Computed values

1. NaMgF3 [P4/mbm]: HSE calculated band gap 8.8 eV
2. Cs2CN2 [C2/m]: GGA-PBE calculated band gap 2.7 eV
3. Sr₂CoInO₅ [Ima2]: HSE calculated band gap 0.0 eV
4. C3O3N3Cl3 [C2]: r2SCAN+D4 calculated band gap 3.6 eV
5. KMn₂VS₄ [P2]: HSE calculated band gap 2.1 eV
6. Rb₂CuVS₄ [Fddd]: HSE calculated band gap 2.3 eV
7. TiIrP [F-43m]: HSE calculated band gap 1.8 eV
8. Cu₂SnTe₃ [Cc]: HSE calculated band gap 0.4 eV
9. Mn₉O₁₀ [P2]: r2SCAN+U calculated band gap 0.4 eV
10. lithium orthotitanate [Fmm2]: r²SCAN calculated band gap 5.2 eV
11. S₂O₃F₄ [P1]: r2SCAN+D4 calculated band gap 4.3 eV
12. HfZrO4 [I41md]: r2SCANh calculated band gap 5.3 eV